Simulation summary

With HSE06, we obtain for tetragonal Eu₂HI₂F [#115] a calculated Eg (direct) of 3.05 eV and a calculated E_gap with SO coupling of 2.70 eV.

With r²SCAN, we obtain for monoclinic Y₂Mg₂Co [#15] a Bader partial charge averaged over Y sites of 1.04 e, a Bader partial charge averaged over Mg sites of 0.44 e and a Bader partial charge averaged over Co sites of -2.96 e.

With r2SCAN+rVV10, we obtain for triclinic C₆H₉ClN₄O₅ [#2] an average volume of carbon atoms by Bader partitioning of 9.8 Å3, an average volume of hydrogen atoms by Bader partitioning of 3.6 Å3, an average volume of oxygen atoms by Bader partitioning of 17.1 Å3, an average volume of nitrogen atoms by Bader partitioning of 12.9 Å3 and an average volume of chlorine atoms by Bader partitioning of 5.4 Å3.

Calculations on monoclinic K₄ThO₄ [#12] with HSE06 yield a calculated bandgap energy of 2.59 eV.